First-principles data

Task: estimate the r2SCAN meta-GGA result for Sr₂Ir₂In (C2/c).
Answer: ΔHf -0.4 eV/atom